r2SCAN+rVV10 run on Hf(NMe2)4 adsorbed on fluorinated rutile GeO2(110), with 5.6 terminal F and 5.6 bridging F per nm², molecular adsorbate, areal density 0.93 nm⁻² (remark: the gap nearly closes, so it's sensitive to the cell and method; a lower structure may have been missed) finished: d_min(Hf_ads-F_surf) = 2.18 Å, largest-magnitude change in Hf-N bond length on adsorption (signed) = 0.329 Å